Calculated properties

Crystal & Symmetry & Case & Method & Remark & Result \\
\hline
Li$_{3}$Tl$_{2}$Br$_{5}$ & No. 12 & - & r²SCAN & - & harmonic mean of the directional hole effective masses 0.697 mₑ; Γ-point frequency of the computational cell's topmost phonon branch 345.1 cm-1 \\
MgSiO$_{3}$ post-perovskite & - & uniaxial strain ε = +1% along [010] & PBEsol & - & total energy per atom referenced to zero strain 0.964 meV/atom; longitudinal stress in uniaxial tension (+) or compression (−) 3.771 GPa \\
Co$_{2}$Ni$_{2}$GeSi & No. 99 & - & PBEsol & without LO-TO splitting & highest Γ-point phonon frequency 442 cm-1 \\
Hf$_{2}$N$_{2}$Te & No. 71 & - & MACE-MPA-0+D3(BJ) (machine-learned potential) & - & bulk modulus 118 GPa \\
RaMgPH & No. 156 & (0001) plane strained biaxially by +1%, remaining dimensions unchanged & r²SCAN & without LO-TO splitting & highest Γ-point phonon frequency 1033 cm-1 \\
YRhAgZn & No. 216 & - & r²SCAN & - & mass density 8.429 g cm⁻³; ⟨d$_{NN}$⟩ 2.858 angstrom; unit-cell edge length a 6.601 angstrom; average distance from the Ag site to its 8 nearest neighbors 2.858 angstrom \\
InAl$_{3}$P$_{2}$Sb$_{2}$ & No. 160 & - & PBEsol+D3(BJ)+SOC & - & average volume per atom 25.1 A^3/atom \\
Ti4Pt4Sn3Si & Amm2 & - & r²SCAN & without LO-TO splitting & highest Γ-point phonon frequency 316 cm-1 \\
InGa$_{3}$P$_{2}$Bi$_{2}$ & No. 6 & - & HSE06 & - & average volume per atom 26.9 A^3/atom \\
In$_{5}$Al$_{3}$P$_{5}$As$_{3}$ & No. 156 & - & r²SCAN & - & softest optical mode frequency at q = 0 (negative if unstable) 27.57 cm-1; mean phonon thermal conductivity κ$_{ph}$ at a temperature of 300 K 21.82 W/mK; κ$_{lat}$ ⊥ c at 300 K 25.96 W/mK; lattice thermal conductivity κ$_{L}$ along c at 300 K 13.53 W/mK; average κ$_{L}$ at 300 K (isotopically pure) 21.87 W/mK \\
Ni$_{3}$InSn$_{2}$ & No. 191 & (0001) plane strained biaxially by -3% & PBEsol & without LO-TO splitting & highest Γ-point phonon frequency 289 cm-1 \\
NaTl$_{2}$GaF$_{6}$ & No. 164 & - & r²SCAN & - & softest optical mode frequency at q = 0 (negative if unstable) 40.88 cm-1; ε$_{∞}$ (isotropic average) 2.491; long-wavelength index of refraction (isotropic average) 1.578; n$_{e}$ − n$_{o}$ -0.112 \\
SnHgS2 & P3m1 & +1.5% uniaxial strain along [11-20] & B3LYP & - & computed lowest direct band-gap energy E$_{dir}$ 1.785 eV \\
Cd$_{2}$MnI$_{6}$ & No. 162 & in the Ca$_{2}$MnI$_{6}$ lattice & PBEsol+DMFT & - & highest long-lived on-site d-electron moment in the paramagnetic (PM) phase 4.880 μB; maximum equal-time d-shell moment 4.892 μB \\
Cu$_{3}$SbS$_{4}$ & No. 215 & - & LDA+SOC & - & electronic density of states near the Fermi level (within about 0.2 eV) 0.265 states/eV per atom \\
Nb$_{6}$C$_{3}$N & No. 146 & - & r²SCAN & - & computed band gap E$_{g}$ 0.00 eV \\